DFT results

Mo/o-Hf0.5Zr0.5O2/Mo stack in short circuit ((001)-oriented Pca2_1 film, (110)-oriented metal), 8 cation planes thick, ordered alloy, bcc Mo strained to fit the film, abrupt single-domain model, polarization counted from cubic fluorite, with W in place of all the outermost cations and 1 O added for each outermost cation at its top interface, polarized away from the top interface by PBEsol on r2SCAN+rVV10 geometries (remark: the same calculation in HSE06 missed its lab check; the film became distorted at an interface) => electron Schottky barrier height with polarization pointing away from the interface 1.92 eV, electron barrier Φe at the interface with positive bound polarization charge 1.22 eV, Φp (P pointing away from the interface) 2.14 eV, hole Schottky barrier height with polarization pointing toward the interface 2.84 eV
tetragonal (P4mm) BaTiO3(001) sandwiched between short-circuited Pt(001) electrodes, 17 cation planes thick, ending in TiO2, fcc Pt strained to fit the film, abrupt single-domain model by LDA on r2SCAN+rVV10 geometries (remark: the same calculation in HSE06 missed its lab check; carriers spilled into the film in r2SCAN+rVV10, so barriers and fields reflect a pinned band edge, not the interface) => electron Schottky barrier height with polarization pointing away from the interface 0.21 eV, electron barrier Φe at the interface with positive bound polarization charge -0.29 eV, Φp (P pointing away from the interface) 1.55 eV, hole Schottky barrier height with polarization pointing toward the interface 2.05 eV
short-circuited metal-insulator-metal stack (metal: Pt(111), insulator: wurtzite AlN(0001)), tFE = 8 cation layers, Pt (FCC) strained to match the FE, single domain, abrupt metal/FE interfaces by TASK on r2SCAN+rVV10 geometries (remark: the same calculation in HSE06 missed its lab check; an electrode reconstructed) => electron Schottky barrier height with polarization pointing away from the interface 4.39 eV, electron barrier Φe at the interface with positive bound polarization charge 4.40 eV, Φp (P pointing away from the interface) 1.61 eV, hole Schottky barrier height with polarization pointing toward the interface 1.61 eV
a shorted capacitor of polar (Pca21) Hf0.5Zr0.5O2 (001) between W(110) electrodes, 8 cation planes thick, ordered alloy, bcc W strained to fit the film, abrupt single-domain model, polarization counted from cubic fluorite, with 1 O removed for each outermost cation at its top interface, polarized away from the top interface by HSE06 band edges on the r2SCAN+rVV10 line-up (remark: this method missed its lab check) => electron Schottky barrier height with polarization pointing away from the interface 1.94 eV, electron barrier Φe at the interface with positive bound polarization charge 2.35 eV, Φp (P pointing away from the interface) 3.84 eV, hole Schottky barrier height with polarization pointing toward the interface 3.43 eV
a shorted capacitor of polar (Pca21) Hf0.5Zr0.5O2 (001) between Si-ended CoSi2(001) electrodes, 6 cation planes thick, ordered alloy, fluorite-type CoSi2 strained to fit the film, abrupt single-domain model, polarization counted from cubic fluorite by r2SCAN+rVV10 (remark: the same calculation in HSE06 missed its lab check; the electrode is strained by up to 5.1%; the film is so thin that its interfaces distort its middle) => electron Schottky barrier height with polarization pointing away from the interface 1.55 eV, electron barrier Φe at the interface with positive bound polarization charge 1.46 eV, Φp (P pointing away from the interface) 3.10 eV, hole Schottky barrier height with polarization pointing toward the interface 3.19 eV
a shorted capacitor of polar (Pca21) ZrO2 (001) between N-ended MoN(0001) electrodes, 8 cation planes thick, NiAs-type MoN strained to fit the film, abrupt single-domain model, polarization counted from cubic fluorite by self-consistent HSE06 on r2SCAN+rVV10 geometries (remark: the same calculation in HSE06 missed its lab check; the electrode is strained by up to 7.6%; an electrode reconstructed; a hybrid is unreliable in the metal) => electron Schottky barrier height with polarization pointing away from the interface 2.04 eV, electron barrier Φe at the interface with positive bound polarization charge 3.84 eV, Φp (P pointing away from the interface) 3.52 eV, hole Schottky barrier height with polarization pointing toward the interface 1.72 eV
short-circuited TaC(111)/GaN(0001)/TaC(111) capacitor with a wurtzite film and C-terminated electrodes, 8 cation layers thick, rock-salt TaC strained to match the film, single domain by LDA on r2SCAN+rVV10 geometries (remark: the same calculation in HSE06 missed its lab check; an interface reacted; in GaN, electron barriers came out too high and hole barriers too low) => electron Schottky barrier height with polarization pointing away from the interface 0.52 eV, electron barrier Φe at the interface with positive bound polarization charge 1.28 eV, Φp (P pointing away from the interface) 1.44 eV, hole Schottky barrier height with polarization pointing toward the interface 0.68 eV
a shorted capacitor of tetragonal (P4mm) PbTiO3 (001) between Rh-ended RhAl(001) electrodes, 17 cation planes thick, ending in PbO, CsCl-type RhAl strained to fit the film, abrupt single-domain model by TASK on r2SCAN+rVV10 geometries (remark: the same calculation in HSE06 missed its lab check; the electrode is strained by up to 7.8%) => electron Schottky barrier height with polarization pointing away from the interface 1.08 eV, electron barrier Φe at the interface with positive bound polarization charge 0.72 eV, Φp (P pointing away from the interface) 1.47 eV, hole Schottky barrier height with polarization pointing toward the interface 1.83 eV
short-circuited metal-insulator-metal stack (metal: Nb(110), insulator: wurtzite AlN(0001)), single-domain film of 8 cation layers, sharp interfaces, bcc Nb electrodes strained to the film lattice by LDA on r2SCAN+rVV10 geometries (remark: the same calculation in HSE06 missed its lab check) => electron Schottky barrier height with polarization pointing away from the interface 1.90 eV, electron barrier Φe at the interface with positive bound polarization charge 2.34 eV, Φp (P pointing away from the interface) 2.44 eV, hole Schottky barrier height with polarization pointing toward the interface 2.00 eV
P4mm BaTiO3(001) slab between two SrO-terminated SrIrO3(001) electrodes held at the same potential, thickness 17 cation planes, terminated by TiO2, SrIrO3 in the cubic perovskite structure strained to match the ferroelectric, abrupt junctions, single-domain state by PBEsol on r2SCAN+rVV10 geometries (remark: the same calculation in HSE06 missed its lab check; a band edge may be pinned at the Fermi level) => electron Schottky barrier height with polarization pointing away from the interface 0.77 eV, electron barrier Φe at the interface with positive bound polarization charge 0.21 eV, Φp (P pointing away from the interface) 1.04 eV, hole Schottky barrier height with polarization pointing toward the interface 1.60 eV
RuAl(001)/KNbO3(001)/RuAl(001) capacitor (P4mm film, Ru-terminated electrodes) under short-circuit boundary conditions, thickness 17 cation planes, terminated by KO, RuAl in the CsCl structure strained to match the ferroelectric, abrupt junctions, single-domain state by HSE06 band edges on the r2SCAN+rVV10 line-up (remark: this method missed its lab check; the electrode is strained by up to 5.8%; sensitive to the k-mesh; carriers spilled into the film in r2SCAN+rVV10, so barriers and fields reflect a pinned band edge, not the interface) => electron Schottky barrier height with polarization pointing away from the interface 0.32 eV, electron barrier Φe at the interface with positive bound polarization charge -0.11 eV, Φp (P pointing away from the interface) 2.59 eV, hole Schottky barrier height with polarization pointing toward the interface 3.02 eV
Ru/o-Hf0.5Zr0.5O2/Ru stack in short circuit ((111)-oriented Pca2_1 film, (0001)-oriented metal), thickness: 8 cation planes, alloy: ordered, electrodes: hcp Ru strained to the film, model: abrupt single-domain, P reference: cubic fluorite by PBEsol with a finer k-mesh on r2SCAN+rVV10 geometries (remark: the same calculation in HSE06 missed its lab check) => electron Schottky barrier height with polarization pointing away from the interface 1.56 eV, electron barrier Φe at the interface with positive bound polarization charge 1.76 eV, Φp (P pointing away from the interface) 2.46 eV, hole Schottky barrier height with polarization pointing toward the interface 2.26 eV